At the DFT-r2SCAN level, the (111) surface plane of VWMo$_{2}$ (Fm$\bar{3}$m, no. 225) (a half layer of V termination above Mo) shows a specific surface energy of 3.44 J/m^2.
According to r²SCAN+rVV10, the (011) surface plane of RbBaPS$_{4}$ (Pnma, no. 62) (Rb termination above S, from the bulk band edges) has an E$_{vac}$ − E$_{CBM}$ of 2.16 eV.
At the DFT-HSE06 level, the (110) surface plane of Bi$_{2}$O$_{2}$Se (C2/c, no. 15) (Se termination above Bi, from the bulk band edges) shows a valence band maximum below the vacuum level of 5.34 eV. Experiment gives Bi2O2Se (I4/mmm) an ionisation energy of 5.1 eV (n-type, valence band level).
According to DFT-HSE06, F replacing S (F$_{\mathrm{S}}$) in β-HgS has a (0/+1) CTL above the VBM of 0.39 eV and a (0/+1) CTL below the CBM of 0.00 eV.
According to r²SCAN+rVV10 with HSE06 band edges, a Sb self-interstitial (Sb$_{\mathrm{i}}$) in stibnite Sb$_{2}$S$_{3}$ (Pnma, no. 62) (at the chemical potential limit most favorable to the defect) has a defect formation energy at the valence band maximum (q = +3) of -1.14 eV, a defect formation energy at the valence band maximum (q = +2) of -0.05 eV, a defect formation energy at the valence band maximum (q = +1) of 0.67 eV, a defect formation energy at the valence band maximum (q = 0) of 2.16 eV and a defect formation energy at the valence band maximum (q = -1) of 3.28 eV.
According to r²SCAN with HSE06 band edges, a F vacancy (V$_{\mathrm{F}}$) in YSnF$_{7}$ (P2$_{1}$/c, no. 14) (Wyck. 4e, frac. coords 0.48 0.23 0.36, defect's lowest-energy growth limit) has a defect formation energy at the valence band maximum (q = +1) of -3.37 eV, a defect formation energy at the valence band maximum (q = 0) of 1.70 eV and a defect formation energy at the valence band maximum (q = -1) of 6.99 eV.
According to DFT-HSE06, a pair made of Cl replacing Se and Mo replacing W (Cl$_{\mathrm{Se}}$–Mo$_{\mathrm{W}}$) in 2H-WSe$_{2}$ (P6$_{3}$/mmc, no. 194) has a magnetic moment (q = +1) of 0 μB and a magnetic moment (q = 0) of 1 μB.
According to r²SCAN+rVV10 with HSE06 band edges, Cr replacing Zn (Cr$_{\mathrm{Zn}}$) in CdZn$_{3}$Se$_{4}$ (Amm2, no. 38) (4e Wyckoff site, (x, y, z) = (0.5, 0.25, 0.25)) has a zero-phonon line (ZPL) for electron capture at q = +1 of 1.38 eV, a Franck-Condon shift d$_{FC}$ for capture of an electron by a center of charge +1 of 0.27 eV, an average vibrational quantum for electron capture by a centre of charge +1 of 23 meV, a lower bound on the HR factor for electron capture at charge +1 of 11.9, a classical barrier for electron capture by multiphonon emission at a center of charge +1 of 1.15 eV and a PL peak position for radiative electron capture by the +1 charge state of 1.11 eV.
At the r²SCAN with HSE06 band edges level, an O self-interstitial (O$_{\mathrm{i}}$) in orthorhombic As$_{2}$O$_{5}$ (remark: further charges may be stable) shows an unpaired electron number in the q = 0 state of 0.00 and an unpaired electron number in the q = -1 state of 1.
According to DD-RSH-CAM, Sn replacing In (Sn$_{\mathrm{In}}$) in Ca$_{3}$In$_{2}$Si$_{3}$O$_{12}$ (Ia$\bar{3}$d, no. 230) has a (-1/+1) CTL above the VBM of 6.23 eV and a (-1/+1) CTL below the CBM of 1.29 eV.
According to DFT-HSE06, the (001) surface plane of AlV$_{3}$O$_{9}$ (C2/c, no. 15) (a half layer of AlO termination above O, from the bulk band edges) has an E$_{vac}$ − E$_{CBM}$ of 5.16 eV.
At the DFT-r2SCAN level, the (101) surface plane of YScSb (P4/nmm, no. 129) (Sb termination above Sc) shows a tensile surface stress τ averaged over in-plane directions of 1.1 N/m.
According to DFT-HSE06, La replacing Sr (La$_{\mathrm{Sr}}$) in scheelite-type SrWO$_{4}$ (remark: further charges may be stable) has a (0/+1) CTL above the VBM of 5.20 eV and a (0/+1) CTL below the CBM of 0.85 eV.
At the DFT-r2SCAN level, the (110) surface plane of perovskite-type CeRh$_{3}$B (2 Rh termination above CeRhB) shows a workfunction of 3.93 eV.
According to DFT-HSE06, the (112) surface plane of BaSr$_{2}$GaO$_{4}$F (I4/mcm, no. 140) (a half layer of Ba$_{2}$Sr$_{2}$O$_{2}$ termination above 2 O, from the bulk band edges) has an E$_{vac}$ − E$_{CBM}$ of -1.79 eV.
At the DFT-r2SCAN level, a pair made of C replacing O and Sr replacing Zr (C$_{\mathrm{O}}$–Sr$_{\mathrm{Zr}}$) in monoclinic ZrO$_{2}$ (P2$_{1}$/c, no. 14) (remark: C_O–Sr_Zr(+4) is lower with its parts further apart; the host may rearrange around C_O–Sr_Zr(+4); C_O–Sr_Zr(+4) may not be converged) shows a (+2/+4) CTL above the VBM of 1.87 eV.
According to r²SCAN+rVV10 with HSE06 band edges, H at an interstitial site (H$_{\mathrm{i}}$) in LiTlS (P4/nmm, no. 129) (at the chemical potential limit most favorable to the defect) has a defect formation energy at the valence band maximum (q = +1) of 0.12 eV and a defect formation energy at the valence band maximum (q = -1) of 2.93 eV.
According to DFT-r2SCAN, the (0001) surface of CoNi4 (R-3m) (ending in Ni over Ni and Co) has a local moment on the nickel atoms nearest the surface of 0.85 μB and a local moment on the cobalt atoms nearest the surface of 1.97 μB.
According to r²SCAN+U, a (0 0 1) slab of natrochalcite-type NaCo₂Mo₂O₁₀H₃ (terminated by O over half a layer of Na and Mo) has a specific surface energy of 0.37 J/m^2.
According to r²SCAN with HSE06 band edges, F replacing Se (F$_{\mathrm{Se}}$) in Zn$_{2}$SeS (R3m, no. 160) (at the chemical potential limit most favorable to the defect) has a formation energy with the Fermi level at midgap of 0.97 eV.
According to DFT-r2SCAN, a randomly substituted solid solution of Zr$_{5}$Pt$_{1.5}$Ir$_{1.5}$ (P6$_{3}$/mcm, no. 193) has a formation enthalpy of -0.86 eV atom⁻¹.
At the DFT-r2SCAN level, YP$_{3}$O$_{9}$ (P2$_{1}$/m, no. 11) shows a calculated E$_{gap}$ of 6.63 eV.
At the DFT-HSE06 level, F on O's site in Li4WO5 (P-1) (site 2i at 0.28 0.01 0.25) (remark: further charges may be stable) shows a (-1/+1) CTL above the VBM of 4.16 eV and a (-1/+1) CTL below the CBM of 0.90 eV.
At the DFT-r2SCAN level, the (110) surface of Cr3RhN (Pm-3m) (ending in 2 Cr over CrRhN and, on the other side, ending in CrRhN over 2 Cr) shows an average surface formation energy of 2.37 J/m^2 and a mean tensile surface stress averaged over in-plane directions of 2.1 N/m.